Fe, (001)-oriented film, ca. 14 Å thick, outermost iron exchanged for cobalt / DFT (PBEsol) (remark: doubtful) / avg. NN distance rNN: 2.406 Å / z_max − z_min of the atomic positions: 12.56 Å / separation between a replacement atom and the closest atom in the rest of the thin film: 2.446 Å
InGaSc2O6 (space group #8) / DFT (PBE) / CBM effective mass: 0.38 m₀
chalcopyrite AgGaS2(110) surface, film thickness 8.2 Å / DFT (PBE) / surface energy σ: 0.34 J m⁻²
K4IrO4 (space group #87), neutral Ir vacancy (VIr), 36-atom simulation cell, with respect to the elemental phases / r2SCAN+D3(BJ) (remark: doubtful: it includes the strain energy of another functional's geometry) / ΔEf: 7.06 eV
rhombohedral BiFeO3 (space group #161), neutral Fe vacancy (VFe), 30-atom simulation cell, with respect to the elemental phases / DFT (PBE) / ΔEf: 2.97 eV
Li2ScInO4(100) surface (space group #119), film thickness 6.4 Å / DFT (PBE) / electron affinity: 2.64 eV
ScTaNb2Re2 (space group #44) / PET-OMAD-S (machine-learned potential) / bulk elastic modulus: 195 GPa
CsSbF6(11-20) surface (space group #148), film thickness 12.2 Å / HSE06@PBE / electron affinity: 3.91 eV